{"formula": "orthorhombic Ag2Cs2Te4V", "sg": "#21", "xc": "r²SCAN+rVV10", "N_4d(E_F) of Ag in states/(eV·Ag atom)": 0.041, "N_3d(E_F) of V in states/(eV·V atom)": 1.23, "N_5s(E_F) of Te in states/(eV·Te atom)": 0.002, "N_5p(E_F) of Te in states/(eV·Te atom)": 0.17}
{"formula": "tetragonal Cu2O6Sr3", "sg": "#139", "xc": "DFT-r2SCAN", "N_4d(E_F) of Sr in states/(eV·Sr atom)": 0.020, "N_3d(E_F) of Cu in states/(eV·Cu atom)": 0.30, "N_2p(E_F) of O in states/(eV·O atom)": 0.18}
{"formula": "monoclinic CuScZn3", "sg": "#11", "xc": "DFT-r2SCAN", "N_3d(E_F) of Sc in states/(eV·Sc atom)": 0.97, "N_3d(E_F) of Cu in states/(eV·Cu atom)": 0.081, "N_3d(E_F) of Zn in states/(eV·Zn atom)": 0.009}
{"formula": "LaPtCuGe2", "sg": "P4/nmm", "xc": "DFT-r2SCAN", "N_5d(E_F) of La in states/(eV·La atom)": 0.46, "N_4f(E_F) of La in states/(eV·La atom)": 0.10, "N_5d(E_F) of Pt in states/(eV·Pt atom)": 0.23, "N_3d(E_F) of Cu in states/(eV·Cu atom)": 0.10, "N_4s(E_F) of Ge in states/(eV·Ge atom)": 0.056, "N_4p(E_F) of Ge in states/(eV·Ge atom)": 0.34}
{"formula": "monoclinic Ba6Br2I3P", "sg": "#12", "xc": "r²SCAN+rVV10", "N_5d(E_F) of Ba in states/(eV·Ba atom)": 0.86, "N_3p(E_F) of P in states/(eV·P atom)": 0.059, "N_5p(E_F) of I in states/(eV·I atom)": 0.041, "N_4p(E_F) of Br in states/(eV·Br atom)": 0.036}
{"formula": "orthorhombic Ir2Mg2Nb", "sg": "#65", "xc": "DFT-r2SCAN", "N_4d(E_F) of Nb in states/(eV·Nb atom)": 1.16, "N_5d(E_F) of Ir in states/(eV·Ir atom)": 0.43}
{"formula": "ZrTi2", "sg": "Cmcm", "xc": "DFT-r2SCAN", "N_4d(E_F) of Zr in states/(eV·Zr atom)": 0.63, "N_3d(E_F) of Ti in states/(eV·Ti atom)": 0.87}
{"formula": "rhombohedral GeSc2Se", "sg": "#166", "xc": "DFT-r2SCAN", "N_3d(E_F) of Sc in states/(eV·Sc atom)": 0.19, "N_4s(E_F) of Ge in states/(eV·Ge atom)": 0.00, "N_4p(E_F) of Ge in states/(eV·Ge atom)": 0.14, "N_4p(E_F) of Se in states/(eV·Se atom)": 0.043}
{"formula": "La3Cu4Al2", "sg": "C2/m", "xc": "DFT-r2SCAN", "N_5d(E_F) of La in states/(eV·La atom)": 1.25, "N_4f(E_F) of La in states/(eV·La atom)": 0.11, "N_3d(E_F) of Cu in states/(eV·Cu atom)": 0.11, "N_3p(E_F) of Al in states/(eV·Al atom)": 0.67}
{"formula": "tetragonal MoPdZr2", "sg": "#123", "xc": "DFT-r2SCAN", "N_4d(E_F) of Zr in states/(eV·Zr atom)": 0.72, "N_4d(E_F) of Mo in states/(eV·Mo atom)": 0.94, "N_4d(E_F) of Pd in states/(eV·Pd atom)": 0.37}
{"formula": "LaTc2Al2B", "sg": "P4/mmm", "xc": "DFT-r2SCAN", "N_5d(E_F) of La in states/(eV·La atom)": 0.48, "N_4f(E_F) of La in states/(eV·La atom)": 0.079, "N_4d(E_F) of Tc in states/(eV·Tc atom)": 1.06, "N_3p(E_F) of Al in states/(eV·Al atom)": 0.17, "N_2p(E_F) of B in states/(eV·B atom)": 0.084}
{"formula": "tetragonal CrMg14NiO16", "sg": "#123", "xc": "r²SCAN+U", "N_3d(E_F) of Ni in states/(eV·Ni atom)": 0.46, "N_3d(E_F) of Cr in states/(eV·Cr atom)": 0.27, "N_2p(E_F) of O in states/(eV·O atom)": 0.010}
{"formula": "triclinic Au5Pd4Pt", "sg": "#2", "xc": "DFT-r2SCAN", "N_4d(E_F) of Pd in states/(eV·Pd atom)": 0.86, "N_5d(E_F) of Pt in states/(eV·Pt atom)": 1.03, "N_5d(E_F) of Au in states/(eV·Au atom)": 0.14}
{"formula": "rhombohedral As3CS3Sc8", "sg": "#166", "xc": "DFT-r2SCAN", "N_3d(E_F) of Sc in states/(eV·Sc atom)": 0.87, "N_2p(E_F) of C in states/(eV·C atom)": 0.031, "N_4s(E_F) of As in states/(eV·As atom)": 0.004, "N_4p(E_F) of As in states/(eV·As atom)": 0.093, "N_3p(E_F) of S in states/(eV·S atom)": 0.060}
{"formula": "triclinic C32H16CuF12N8Sb2", "sg": "#2", "xc": "r²SCAN+rVV10", "N_3d(E_F) of Cu in states/(eV·Cu atom)": 1.46, "N_5s(E_F) of Sb in states/(eV·Sb atom)": 0.00, "N_5p(E_F) of Sb in states/(eV·Sb atom)": 0.00, "N_2p(E_F) of C in states/(eV·C atom)": 0.12, "N_2p(E_F) of N in states/(eV·N atom)": 0.20, "N_1s(E_F) of H in states/(eV·H atom)": 0.00}
{"formula": "Ba2Pd3Au", "sg": "R-3m", "xc": "DFT-r2SCAN", "N_5d(E_F) of Ba in states/(eV·Ba atom)": 0.60, "N_4d(E_F) of Pd in states/(eV·Pd atom)": 0.21, "N_5d(E_F) of Au in states/(eV·Au atom)": 0.096}